HISS run on an O vacancy near the interface of Al2O3 on In-terminated InP(001), 5.8 Å into the amorphous Al2O3 from interface 1, the upper cation-terminated (001) face of InP against Al2O3, at a site bonded to 3 Al (remark: one site in one model; one charge is only metastable; the same calculation in HSE06 missed its lab check) finished: energy of the +1/0 transition level relative to the valence-band edge of InP = 2.12 eV